NiCuAl (I4mm, tetragonal), neutral nitrogen in an interstitial position (N_i), calculated in a cell of 27 atoms by r²SCAN → maximum displacement of a host atom from its unrelaxed position 0.466 Å
Mg2Al2S2Se3, neutral vacant selenium site (Va_Se) (6-fold site) in a sheet, calculated in a cell of 36 atoms by HSE → computed widest band gap in the vicinity of the Fermi level 1.339 eV, computed gap between the highest occupied and lowest unoccupied levels 0.344 eV
Cu2ZnGeS2Te2 (C2, monoclinic), bromine at the sulfur position (Br_S), 1-in-8 replacement by r2SCAN+D3(BJ) → net spin magnetic moment per cell 0.993 μB, max. atomic spin moment m_s 0.153 μB
Fr2Ga3 (Fmmm), In substituting for Ga (5-fold site), 1 in 18 by r²SCAN → ΔE_sub 0.02 eV
CaInVF6 (P312, trigonal) by MS-PBEl → max. atomic spin moment m_s 1.909 μB
Sr2IrCd2 (C2/m) by optB88-vdW → computed bandgap 0.00 eV
Na2FeBr4 (Cmmm, orthorhombic), chlorine at the bromine position (Cl_Br) (5-fold site), doped with 25% chlorine by M06-SX → net spin magnetic moment per cell 4 μB, max. atomic spin moment m_s 3.697 μB
Ca2Ag5Zn5 (Pmmm, orthorhombic) by r²SCAN → a-axis lattice constant 4.485 Å, unit cell dimension b 5.288 Å, cell length c 9.507 Å
Na2ZnPH (P21/m), (100) surface, 12.0 Å film by DFT-LDA → computed E_g^dir 1.032 eV
Zr3Cr8Al (P3m1, trigonal), tungsten at the zirconium position (W_Zr) (next to 12 Cr and 4 Zr), 1-in-9 replacement by PET-OMAD-S (machine-learned potential) → ΔE_sub 0.27 eV
hafnium triselenide (HfSe3) (P21/m, monoclinic), cadmium at the selenium position (Cd_Se) (site 2 of 3), 1-in-24 replacement by rVV10 → ΔE_sub 0.06 eV
RuCo5Al6 (C2/m, monoclinic), iridium at the cobalt position (Ir_Co) (site 1 of 3), 1-in-15 replacement by GGA-PBEsol → ΔE_sub -0.60 eV
Ag3VSe4 (P-43m, cubic), neutral selenium-on-silver antisite (Se_Ag), 32-site supercell, all Δμ = 0 relative to the elemental phases by GGA-PBEsol → formation energy 1.48 eV
W2RuSe4 (100) surface (P-1, triclinic), 13.1 Å thick by vdW-DF2 (remark: doubtful: it includes the strain energy of another functional's geometry) → surface energy per unit area 0.31 J/m²
NbV2 (P63/mmc, hexagonal), hafnium at the vanadium position (Hf_V) (6-fold site), 1-in-24 replacement by SevenNet-0 (machine-learned potential) → ΔE_sub 0.89 eV
W2MoS4Se2 (P-6m2, hexagonal), vanadium at the molybdenum position, 1-in-4 replacement by MACE-MPA-0+D3(BJ) (machine-learned potential) → ΔE_sub 0.08 eV
W2MoS6 (Cm, monoclinic), two-dimensional crystal, 2L by r2SCAN+D3(BJ) (remark: doubtful) → EA 4.17 eV
CoIr7Ge8 (R3) by r²SCAN → enthalpy of mixing ΔH_mix from the P213 end members CoGe and IrGe 12.13 meV atom⁻¹
Zr3Pd3Zn2Al (Amm2), neutral Zr vacancy (site 2 of 2), 27-atom cell by r²SCAN → average outward displacement of the defect's nearest neighbors -0.038 Å, maximum displacement of a host atom from its unrelaxed position 0.223 Å
lithium superoxide (LiO2) (Pa-3, cubic), (001) face, 9.6 Å thick by rev-vdW-DF2 (remark: doubtful: it includes the strain energy of another functional's geometry) → surface energy per unit area 0.08 J/m²
MgZrPt2 (Cmcm, orthorhombic) by HSE → computed bandgap 0.00 eV
Y4SiGeS2 (I-4m2, tetragonal) by DFT-LDA → density of states N(E) averaged over approximately E_F ± 0.4 eV 0.276 states/eV per atom
CoAu3Al6 (P3m1, trigonal), neutral cobalt-on-gold antisite (Co_Au) (next to 7 Al), 40-site supercell, all Δμ = 0 relative to the elemental phases by GGA-PBEsol (remark: doubtful) → formation energy -0.80 eV
ZrSnO4 (001) surface (C2/c, monoclinic), 3.8 Å thick by GGA-PBEsol → surface energy per unit area 0.91 J/m²